Computed values

We ran r²SCAN on lithium antimonide (Li3Sb) in Immm, No. 71 and found that its hole mass (harmonic mean over directions) is 0.295 m_e.